DFT results

1. In3AsTe2Br2 (P3m1): r2SCAN with spin-orbit coupling overall share of the conduction edge's spins on one axis in r2SCAN 50 %, valley splitting of the valence edge in r2SCAN 0.000 meV
2. LiZnSb (F-43m): r2SCAN with spin-orbit coupling overall share of the conduction edge's spins on one axis in r2SCAN 33 %, valley splitting of the valence edge in r2SCAN 0.000 meV